{"formula": "M-phase (P21/c) Hf0.5Zr0.5O2 (111) film with 5 layers of metal ions and vacuum on both sides", "case": "alternating Hf and Zr planes, 3 HCl adsorbed per 49 Å² cell on each surface", "xc": "r2SCAN+rVV10", "remark": "not checked against measurements", "eff. coordination no., cation layer 1 from the surface, avg. of both faces": 6.4, "eff. coordination no., cation layer 2 from the surface, avg. of both faces": 6.6, "eff. coordination no., cation layer 3 from the surface, avg. of both faces": 6.7}